Calculated properties

According to SCAN+rVV10, Al5Ga3O12 [P1] has a Ga₂O₃–Al₂O₃ mixing energy (Pbcn endmembers as reference) of 2.194 meV/atom.